Calculated properties

Within DFT (r2SCAN), Pd2RuTe2 (Ibam) is found to have a DOS at the Fermi level (SOC included) of 0.46 per eV per atom.

Within DFT (r2SCAN), Y3MgRhIr2Zn2 (Amm2) is found to have a DOS at the Fermi level (SOC included) of 0.47 per eV per atom and a cohesive energy per atom with spin-orbit coupling (SOC) of 4.60 eV atom⁻¹.

Within DFT (r2SCAN), La3Ni2Pt2Ge4 (Immm) is found to have a DOS at the Fermi level (SOC included) of 0.75 per eV per atom.

Within DFT (r2SCAN), Au3Sb (Cmcm) is found to have a DOS at the Fermi level (SOC included) of 0.30 per eV per atom.

CaLa2HfP4 (P2/m) was studied in DFT (r2SCAN), where its DOS at the Fermi level (SOC included) equals 0.11 per eV per atom and its cohesive energy per atom with spin-orbit coupling (SOC) equals 5.22 eV atom⁻¹.

Ti2MnPtSb2 (R3m) was studied in DFT (r2SCAN), where its DOS at the Fermi level (SOC included) equals 0.31 per eV per atom.

CsGdAuTe3 (Cmcm) was studied in r2SCAN+rVV10, where its DOS at the Fermi level (SOC included) equals 0.45 per eV per atom.

Au2Ga2Bi (I4/mmm) was studied in DFT (r2SCAN), where its DOS at the Fermi level (SOC included) equals 0.33 per eV per atom.

Within DFT (r2SCAN), Y6Pt5Au (Cmmm) is found to have a DOS at the Fermi level (SOC included) of 0.55 per eV per atom.

Within DFT (r2SCAN), Sc5IrIn4 (P4/mmm) is found to have a DOS at the Fermi level (SOC included) of 0.45 per eV per atom.

CuFeCrTe4 (P4_122) was studied in DFT (r2SCAN), where its DOS at the Fermi level (SOC included) equals 0.44 per eV per atom.

Sr3Pt3Al (Cmcm) was studied in DFT (r2SCAN), where its DOS at the Fermi level (SOC included) equals 0.44 per eV per atom.